First-principles data

formula  space group  system  method  remark  ΔH_f [eV per atom]  measured
Li2SiO3  No. 36  -  MACE-MPA-0 (machine-learned potential)  -  -2.67  formation enthalpy -1648.1 kJ/mol (298 K)
In2GaS3  -  atomically thin sheet  PBE  -  -0.57  -
Zn5S3Se2  No. 160  -  r²SCAN  doubtful: it includes the strain energy of another functional's geometry  -0.92  -
YSc3In2N6  No. 25  -  RPBE  doubtful: it includes the strain energy of another functional's geometry  -1.11  -
Zr2GeSiO8  No. 82  -  PBEsol  -  -2.93  -
Co3Ge2Se2  No. 166  -  WC  -  -0.07  -
Ti2TaNbO8  No. 6  -  PBEsol  -  -2.93  -
Mg2NiZnSn2  No. 160  -  PET-OMat-S (machine-learned potential)  -  -0.21  -
In3Al2GaN6  No. 8  -  PBE+D3(BJ)  -  -0.64  -
NaLiS2  C2/m  -  PBE  doubtful: it includes the strain energy of another functional's geometry  -0.84  -
InAlO3  No. 155  -  RPBE  -  -2.10  -
TiTa2Al9  No. 12  -  PBE  doubtful: it includes the strain energy of another functional's geometry  -0.35  -
GaIn4Sb5  No. 44  -  r2SCAN+D3(BJ)  doubtful: it includes the strain energy of another functional's geometry  -0.21  -
La2InGa11  No. 8  -  PET-OMat-S (machine-learned potential)  -  -0.35  -
CoNiGeSi  Pmc21  -  r²SCAN  -  -0.32  -
Li2CdSiO4  No. 31  -  MACE-MPA-0 (machine-learned potential)  -  -2.32  -
Ge3Si  P3m1  -  SCAN  doubtful: it includes the strain energy of another functional's geometry  0.04  -
TaMo3CN3  No. 156  -  r²SCAN  -  -0.54  -
MgB2TiO6  R-3  -  PBEsol  -  -2.78  -
InSbSe3  R3m  sheet, 1 layer  PBE+D3(BJ)  -  -0.32  -
BaSrZrTiO6  No. 25  -  MACE-MPA-0+D3(BJ) (machine-learned potential)  -  -3.39  -
rock-salt TiN  -  -  PW91  doubtful: it includes the strain energy of another functional's geometry  -1.74  formation enthalpy -336.4 kJ/mol (cubic, 298 K)
CsTlMg2Cl6  P-6m2  -  PBEsol  -  -1.79  -
Al2NP  No. 160  -  PBE+D3(BJ)  -  -0.68  -